Q: What does DD-PBE0 on HSE06 geometries give for C on Si's site next to interstitial N in diamond cubic Si (Fd-3m) (charge 0, spin 1/2, about C1 symmetry, nucleus: Si with 1 N at 1.79 Å and 3 Si at 2.33 to 2.45 Å, 3.05 Å from the atom with the most spin)?
A: The local spin population from Voronoi analysis is 0.016 electrons.

Q: What does r2SCAN on HSE06 geometries give for hydrogen at an interstitial site in HfO$_2$ (Pca2$_1$) (charge 0, spin 1/2, about C1 symmetry, nucleus: Hf with 7 O at 2.04 to 2.32 Å and 1 H at 2.30 Å, 2.3 Å from the atom with the most spin) (remark: this charge is never the stable one; the electron may be partly the host's own)?
A: The local spin population from Voronoi analysis is 0.077 electrons.

Task: estimate the PBEsol on HSE06 geometries result for titanium substituting for silicon in 4H-SiC (4H polytype, charge -1, spin 1/2, on the quasi-cubic site of Si, about C1 symmetry, nucleus: Si with 4 C at 1.83 to 1.90 Å, 3.08 Å from the atom with the most spin, mean of 2 alike) (remark: not fully relaxed; sensitive to the k-mesh).
Answer: local spin population from Voronoi analysis 0.010 electrons